## Ti2PbO5 (Pmmn, No. 59)
DFT (r2SCAN) results
lattice thermal conductivity in its best direction at 300 K by the Boltzmann equation in r2SCAN: 3.97 W/(m K)